Simulation summary

compound; symmetry; system; method; remark; relative formation energy of Cl (most stable site = 0) under extreme Si-rich conditions, at which a native defect forms at no energy cost [eV]
YSi; No. 63; off-center Cl on Si's site; RPBE; not checked against measurements; 1.19